DFT results

We ran r2SCAN on Sn3 Sr3 Zn2 (Cmcm) and found that its V_zz(Zn) is -1.50 ×10²¹ V/m², its zinc electric field gradient (EFG) asymmetry parameter is 0.31, its modulus of the zinc nuclear quadrupole coupling e²Qq/h is 4.42 MHz and its highest NQR transition frequency for Zn is 1.30 MHz.

We ran r2SCAN on rhombohedral nickel subselenide (R32) and found that its ε_2^inter(0.5 eV) is 40, its ε_2^inter(0.75 eV) is 66, its ε_2^inter(1 eV) is 49, its ε_2^inter(1.25 eV) is 32, its ε_2^inter(1.5 eV) is 26 and its ε_2^inter(2 eV) is 15.

We ran r2SCAN+rVV10 on Cs3 Np2 Se6 U1 (C2/m) and found that its average Cs Bader charge is 0.77 e, its average U Bader charge is 1.86 e, its average Np Bader charge is 1.79 e and its average Se Bader charge is -1.29 e.

When Ga1 In7 O12 (C2/c) is calculated with r2SCAN shifted to the HSE06 gap, the theoretical absorption onset relative to the band gap is 0.75 eV, the photon energy at which the direct absorption coefficient reaches 10 μm⁻¹ is 3.95 eV, the optical absorption coefficient for vertical transitions at a wavelength of 589 nm is 0.00 per μm and the limiting efficiency of a 0.5-micrometre-thick solar cell based on the direct absorption spectrum is 2.1 %.

We ran r2SCAN+U on LiGe2MoO6 (C2/c) and found that its conduction-band effective mass at 3° from the normal to the (001) plane is 0.46 mₑ, its effective mass m_n* for electrons 3° away from the a axis is 0.49 mₑ and its m_e* along b is 0.50 mₑ.

We ran r2SCAN on F6 Pd1 Pt1 (R-3) and found that its n-type DOS effective mass is 5.0 mₑ, its N_C (300 K) is 2.8e+20 cm^-3, its CB1–CB2 separation within the CBM spin channel is 0.09 eV, its energy separation to the opposite-spin conduction band minimum is 0.90 eV, its valence-band hole effective mass is 3.5 mₑ and its density of states effective mass of holes is 4.2 mₑ.

We ran r2SCAN on pyrochlore erbium stannate and found that its second-order elastic constant C11 is 351 GPa, its second-order elastic constant C12 is 113 GPa and its second-order elastic constant C44 is 98.2 GPa.

When B2 Cr1 O6 Sc1 (R-3) is calculated with r2SCAN+U shifted to the HSE06 gap, the photon energy at which the direct absorption coefficient reaches 1 μm⁻¹ is 5.02 eV, the theoretical absorption onset relative to the band gap is 0.43 eV, the photon energy at which the direct absorption coefficient reaches 10 μm⁻¹ is 5.48 eV, the optical absorption coefficient for vertical transitions at a wavelength of 589 nm is 0.00 per μm and the limiting efficiency of a 0.5-micrometre-thick solar cell based on the direct absorption spectrum is 0.0 %.

We ran r2SCAN on Al3 La12 Sc1 (P4/mmm) and found that its E_form is -0.1 eV atom⁻¹.

We ran r2SCAN on In2 O1 Y4 (P21/m) and found that its d ln M/d ln V is -0.20 and its bulk modulus of elasticity is 57.2 GPa.

When Al8 Co1 La2 (P4/mmm) is calculated with r2SCAN (remark: metallic, and in good metals electrons carry most of the heat), the B/G is 1.26, the longitudinal sound velocity is 6.20 km/s, the S-wave velocity V_S is 3.85 km/s, the v_m is 4.24 km/s, the Debye temperature (Θ_D) is 468 K and the κ_L,min is 1.1 W/m-K.

We ran r2SCAN on Li2Ag2HgF6 (C2/m) and found that its VB1–VB2 splitting is 0.07 eV.